{"formula": "SiO2 film on the Si(110) substrate", "case": "Si atom (bonded to 4 O at 1.58 to 1.74 Å; 2.3 Å from the defect's centre; 2.4 Å into the amorphous SiO2 from the interface) at interstitial H (charge +1; 1.3 Å into the amorphous SiO2 from the interface) in a stack", "xc": "HSE06", "remark": "one small model of the interface", "IAO atomic charge of silicon in the electronic ground state [e]": 1.84}